1. gaseous SeCl(OSiMe3)⁻, doublet, anion of: chloro(trimethylsiloxo)selenium: ωB97X-D3(BJ) ZPE 3.147 eV